Computed values

Task: estimate the r2SCAN+rVV10 result for a freestanding HfO$_2$ membrane with (010) faces and 6 cation layers, derived from the monoclinic P21/c polymorph (clean surface) (remark: the same calculation in HSE06 missed its lab check; the k-mesh can miss a band edge).
Answer: mean bulk-based ionization potential (IP) of the top and bottom surfaces 8.27 eV

Task: estimate the r2SCAN+rVV10 result for a shorted capacitor of polar (Pca21) Hf0.5Zr0.5O2 (001) between W(111) electrodes (8 cation planes thick, ordered alloy, bcc W strained to fit the film, abrupt single-domain model, polarization counted from cubic fluorite) (remark: not checked against measurements; the electrode is strained by up to 6.7%).
Answer: polarisation perpendicular to the film for its central atomic structure at E = 0, relative to Fm-3m fluorite 62.8 μC/cm2, mid-film electric displacement 64.4 μC/cm2 and out-of-plane strain at the film centre with respect to bulk constrained to the same in-plane lattice -0.5 %

Q: What does ωB97M-V//ωB97X-D3(BJ) give for the gas-phase dissociation Cu(OMe)⁻ → Cu⁻ + OCH3 (remark: not checked against measurements)?
A: The D(0 K) is 2.37 eV.

Task: estimate the CCSD(T)//ωB97X-D3(BJ) result for H atom loss from gaseous TiHF$_2$ to form TiF$_2$ (remark: not checked against measurements).
Answer: bond cleavage energy at 0 K 2.86 eV

Q: What does r2SCAN + a Boltzmann size-effect model give for TaPd$_2$ (space group Immm) ((010) single crystal, transport along [100], fully diffuse surface scattering (p = 0)) (remark: not checked against measurements; its bulk resistivity comes from a calculation that missed its lab check)?
A: The line resistivity at 295 K (5 nm CD, aspect ratio 1) is 26.9 μΩ-cm, the line resistivity at 295 K (10 nm CD, aspect ratio 1) is 19.9 μΩ-cm and the line resistivity at 295 K (20 nm CD, aspect ratio 1) is 16.3 μΩ-cm.

Q: What does DFT-PBEsol give for P randomly substituted for Si in NiSi$_2$ (space group Fm$\bar{3}$m) (concentration 18% on the silicon sublattice, 12.1 per 100 sites overall)?
A: The typical P–P nearest-neighbor distance is 2.85 angstrom, the typical shortest P–Ni distance for each P atom is 2.32 angstrom, the typical shortest P–Si distance for each P atom is 2.69 angstrom, the typical Ni–Ni nearest-neighbor distance is 3.78 angstrom, the typical shortest Ni–Si distance for each Ni atom is 2.32 angstrom and the typical Si–Si nearest-neighbor distance is 2.66 angstrom.

Q: What does ωB97X-D3(BJ) give for gaseous AsCl2(NEtMe) (name: dichloro(ethylmethylamino)arsine)?
A: The minimum center–ligand bond length r(As–Cl) is 2.171 angstrom, the center-to-ligand d$_{max}$(As–Cl) is 2.205 angstrom, the r(As-N) is 1.797 angstrom, the chlorine–arsenic–chlorine angle is 97 degrees, the min ∠Cl-As-N is 99 degrees and the widest Cl–As–N angle is 101 degrees.

Q: What does ωB97X-D3(BJ) give for the product complex of the gas-phase reaction Al(CH3CH(CH3)O)(CH3)2 + SiCl(OSiH3)3 → Al(CH3)2Cl + Si(OSiH3)3(OCH(CH3)2) (singlet; second reactant: a molecular model of a chloride; surface modeled: silica)?
A: The length of the Al–O bond that is cleaved in the reaction is 1.96 angstrom, the Al-O Mayer bond order (bond broken by the reaction) is 0.46, the length of the Si–Cl bond that is cleaved in the reaction is 3.35 angstrom, the Si-Cl Mayer bond order (bond broken by the reaction) is 0.08, the Al-Cl bond distance (bond that forms during the reaction) is 2.18 angstrom and the Mayer bond order of the Al–Cl bond formed in the reaction is 0.90.

Task: estimate the rev-vdW-DF2 on r2SCAN+rVV10 geometries result for the reaction In-O + H2O → In-OH + H-O of one molecule with one In-O bond in amorphous InGaZnO4 (at one 2.13 Å bond picked for a low transition state, with the attacked In bonded to 5 O, and the leaving O to 1 Ga and 2 In at angles of 94° and 120° to the bond) (remark: barely checked against measurements; a learned potential made the glass; other bonds change too; probably about 0.2 eV too low, to judge by coupled cluster on molecules; the search is unsure in glasses with a metal; includes the molecule's move from another atom, where it may react more easily; the attacked bond doesn't fully break).
Answer: activation barrier ΔE‡ referenced to the molecule's most stable precursor state at the bond 0.94 eV

Task: estimate the rev-vdW-DF2 result for the band of the Ge-H stretch of GeH bonded to three Ge (3 modes per cell) at the reacting site after the step Ge-H* + Hf(NMe2)4 → Ge-Hf(NMe2)3* + HNMe2 on 2×1-reconstructed (100) face of germanium with one hydrogen atom chemisorbed on every dimer atom (supercell cross-section 1.3 nm²) (remark: the product may have lower forms).
Answer: mean internuclear distance r of the bonds taking part in the stretch 1.563 angstrom

Q: What does hybrid DFT (HSE06) give for a Hf-for-Pb substitution (HfPb) in tetragonal PbTiO$_3$?
A: The ZPL position for hole capture by a center of charge +1 is 2.65 eV, the lattice relaxation energy for hole capture by the +1 charge state is 0.89 eV, the average vibrational quantum for hole capture by a center of charge +1 is 79 meV, the lower limit of the Huang-Rhys parameter for hole capture at q = +1 is 11.1, the ΔE$_b$ (classical, nonradiative hole capture, q = +1) is 0.88 eV and the PL peak position for radiative hole capture by the +1 charge state is 1.76 eV.

Task: estimate the DFT (r2SCAN) result for Ce-doped tetragonal Hf$_{0.5}$Zr$_{0.5}$O$_2$ (P42/nmc) with 9.38% of the cation sites substituted (cell and ions relaxed to zero stress, single Zr$_{15}$Hf$_{14}$Ce$_3$O$_{64}$ SQS cell) (remark: the same calculation in r2SCAN+rVV10 missed its lab check; functionals disagree widely).
Answer: mean strain-clamped static permittivity, electronic plus ionic 69.6, smallest eigenvalue of the static ε$_r$ tensor at zero strain change 20.3, median principal value of the static relative permittivity tensor, constant strain 84.6 and largest principal low-frequency dielectric constant, clamped (fixed strain) 104.0